Computed values

Formula	Symmetry	System	Method	Result
CrWN2	Cm, No. 8	-0.75% biaxial strain in the (001) plane	PBEsol	average volume per atom 9.2 Å³/atom
CdBiAsO5	P-1, No. 2	-	SCAN+rVV10	electron band mass 1.17 m_0
Al2SnSe	I-42d, No. 122	at 4 GPa	SCAN	average volume per atom 25.1 Å³/atom
In4Te2SeS	R3m, No. 160	+1.5% biaxial strain in the (0001) plane	r²SCAN+D4	strain-induced change in total energy 3.109 meV per atom; average in-plane stress (tensile positive) 1.013 GPa